Ba3V2O3S4 in P63 / r²SCAN / ΔEf -2.43 eV per atom
MgPtGa in P6₃/mmc, hexagonal / HSE (remark: doubtful: it includes the strain energy of another functional's geometry) / ΔEf -0.79 eV per atom
Ga₆PAs₅ in R3, rhombohedral / HSE / ΔEf -0.47 eV per atom
Al2In2SbTe3 in Imm2 / MS-PBEl (remark: doubtful: it includes the strain energy of another functional's geometry) / ΔEf -0.18 eV per atom
KSe3 in C2 / GGA-PBEsol / ΔEf -0.44 eV per atom
CsNa₂Sb in R-3m, rhombohedral / LDA (remark: doubtful: it includes the strain energy of another functional's geometry) / ΔEf -0.44 eV per atom
Ti₅Ta in Amm2, orthorhombic / vdW-DF2 (remark: doubtful: it includes the strain energy of another functional's geometry) / ΔEf 0.06 eV per atom
BaAl₂SnO₆ in P4/mmm, tetragonal / mBEEF / ΔEf -2.43 eV per atom